Computed values

Pa2NpO7 (R-3m) | DFT (r2SCAN) | electron occupation of the 5f subshell per neptunium atom: 3.8 | neptunium 5f band centre (filled states only, valence band top at zero): -0.77 eV | electron occupation of the 2p subshell per oxygen atom: 4.6 | oxygen 2p band centre (filled states only, valence band top at zero): -3.43 eV
hcp Al (No. 194) | DFT (r2SCAN) | lightness in the CIE L*a*b* color space: 98 | CIELAB red-green coordinate a*: 0.00 | color parameter b*: 0.00 | chroma (C*_ab): 0.00
SrLa2Bi9 (P4/mmm) | r2SCAN+rVV10 | unscreened intraband plasma energy: 5.54 eV | minimum unscreened plasma energy over polarizations: 4.93 eV | lowest plasmon energy ħω_pl: 13.34 eV | plasmonic figure of merit −ε′/ε″ at 633 nm: 0.79 | α_s (opaque sample): 28 % | VLT (10 nm film): 21 %
SrIn2Ge (P21/m) | DFT (r2SCAN) | PDOS(E_F) of strontium 4d orbitals per eV per atom of Sr: 0.28 | PDOS(E_F) of indium 5s orbitals per eV per atom of In: 0.057 | PDOS(E_F) of indium 5p orbitals per eV per atom of In: 0.23 | PDOS(E_F) of germanium 4s orbitals per eV per atom of Ge: 0.056 | PDOS(E_F) of germanium 4p orbitals per eV per atom of Ge: 0.12
LaY2Ir7Cu2 (No. 166) | DFT (r2SCAN) | PDOS(E_F) of lanthanum 5d orbitals per eV per atom of La: 0.26 | PDOS(E_F) of lanthanum 4f orbitals per eV per atom of La: 0.047 | PDOS(E_F) of yttrium 4d orbitals per eV per atom of Y: 0.23 | PDOS(E_F) of iridium 5d orbitals per eV per atom of Ir: 0.78 | PDOS(E_F) of copper 3d orbitals per eV per atom of Cu: 0.20
Tl2HgBr4 (No. 12) | r2SCAN+rVV10 | effective mass of holes in the b direction: 0.72 mₑ | hole mass 15° off the ab-plane normal: 1.1 mₑ | effective mass of holes at 15° to the a-axis: 3.5 mₑ
Na6O(PO4)Br (No. 216) | hybrid DFT (HSE06) | calculated band gap E_g: 3.97 eV
C12H8N2O6U (No. 9) | r2SCAN+rVV10 | stiffness matrix element C44: 6.9 GPa | stiffness matrix element C55: 11.4 GPa | stiffness matrix element C66: 4.9 GPa | stiffness matrix element C15: -6.5 GPa | stiffness matrix element C25: 1.6 GPa | stiffness matrix element C35: -9.8 GPa
CaRh4Ge2 (No. 136) | DFT (r2SCAN) | cell volume per atom: 16.2 A^3/atom
Pt2Ag3Au2 (No. 12) | DFT (r2SCAN) | hyperbolic bandwidth: 0.00 eV | interband ε_2 averaged over 800–2500 nm: 33
TiCo6Al (No. 123) | DFT (r2SCAN) | unscreened intraband plasma energy: 3.72 eV | minimum unscreened plasma energy over polarizations: 3.16 eV | lowest plasmon energy ħω_pl: 14.26 eV | plasmonic figure of merit −ε′/ε″ at 633 nm: 0.23 | α_s (opaque sample): 37 % | VLT (10 nm film): 17 %
ordered InAs0.5P0.5 (No. 122) | r2SCAN+rVV10 | principal EFG component V_zz at the In site: -1.44 ×10²¹ V/m² | (V_xx − V_yy)/V_zz at the In site: 0.95 | modulus of the indium nuclear quadrupole coupling e²Qq/h: 26.8 MHz | In NQR frequency ν_NQR (highest line): 4.12 MHz | principal EFG component V_zz at the As site: -0.50 ×10²¹ V/m² | (V_xx − V_yy)/V_zz at the As site: 0.00
ScRh3Zn2 (No. 164) | DFT (r2SCAN) | average Bader volume of Sc: 9.2 Å³ | average Bader volume of Rh: 17.9 Å³ | average Bader volume of Zn: 11.3 Å³
YMg2Pd4Zn (R-3m) | DFT (r2SCAN) | absorption cross section per unit volume of a small sphere in water from 400 to 700 nm: 28 μm²/μm³ | absorption cross section per unit volume of a small sphere in water from 700 to 1350 nm: 4.8 μm²/μm³
K2MnTiS4 (Fddd) | r2SCAN+rVV10 | average Bader volume of K: 23.1 Å³ | average Bader volume of Mn: 13.4 Å³ | average Bader volume of Ti: 10.1 Å³ | average Bader volume of S: 35.7 Å³
SrCeAs2 (No. 194) | r2SCAN+rVV10 | Ce–As nearest-neighbor distance: 2.93 Å | Sr–As nearest-neighbor distance: 3.18 Å
Mg3ZrNi8 (No. 156) | DFT (r2SCAN) | average Bader volume of Mg: 5.6 Å³ | average Bader volume of Zr: 14.1 Å³ | average Bader volume of Ni: 15.6 Å³
FeRhPd2 (No. 99) | DFT (r2SCAN) | real relative permittivity (n² − k²) at 633 nm: -11 | imaginary part of the relative permittivity at 633 nm: 25
NaYB12 (No. 225) | DFT (r2SCAN) | interband ε_2 averaged over 800–2500 nm: 0.02
TaFeRuGe (No. 216) | DFT (r2SCAN) | electron occupation of the 4s subshell per germanium atom: 1.3 | band center ε_4s − E_F of occupied Ge states: -10.35 eV | electron occupation of the 4p subshell per germanium atom: 3.0 | band center ε_4p − E_F of occupied Ge states: -4.76 eV
Sr2YPd4Ga3 (P-4m2) | DFT (r2SCAN) | ε″ (interband, 3 eV): 6.7 | ε″ (interband, 5 eV): 5.3
CsNb(PO4)2 (No. 12) | DFT (r2SCAN) | ρ_calc: 3.40 g/cm3
Er6Ni2Ga (No. 71) | DFT (r2SCAN) | intensity reflection coefficient at 450 nm: 50 % | intensity reflection coefficient at 550 nm: 56 % | intensity reflection coefficient at 633 nm: 57 % | intensity reflection coefficient at 650 nm: 57 %
Cs4Ge2S7 (No. 15) | r2SCAN+rVV10 | cell volume per atom: 32.5 A^3/atom
Ca2SnS3 (No. 71) | DFT (r2SCAN) | cell volume per atom: 23.8 A^3/atom
BaMg6In4 (P-6m2) | DFT (r2SCAN) | average Bader volume of Ba: 31.3 Å³ | average Bader volume of Mg: 9.4 Å³ | average Bader volume of In: 49.1 Å³
ZnHfN2 (No. 122) | DFT (r2SCAN) | average Bader volume of Zn: 11.3 Å³ | average Bader volume of Hf: 12.4 Å³ | average Bader volume of N: 15.0 Å³
Sc3Mg3Pt2 (No. 189) | DFT (r2SCAN) | calculated band gap E_g: 0.00 eV
Sc2(SO4)3 (No. 167) | hybrid DFT (HSE06) | calculated band gap E_g: 6.55 eV
ordered Ag3Ga0.25Al0.75 (No. 123) | DFT (r2SCAN) | lightness in the CIE L*a*b* color space: 91 | CIELAB red-green coordinate a*: -1 | color parameter b*: 9 | chroma (C*_ab): 9
Ca3MnP3 (No. 44) | DFT (r2SCAN) | principal EFG component V_zz at the Mn site: 2.23 ×10²¹ V/m² | (V_xx − V_yy)/V_zz at the Mn site: 0.83 | modulus of the manganese nuclear quadrupole coupling e²Qq/h: 17.8 MHz | Mn NQR frequency ν_NQR (highest line): 4.84 MHz
Tm3U2O10 (No. 12) | r2SCAN+U | average Bader volume of Tm: 11.6 Å³ | average Bader volume of U: 14.0 Å³ | average Bader volume of O: 11.9 Å³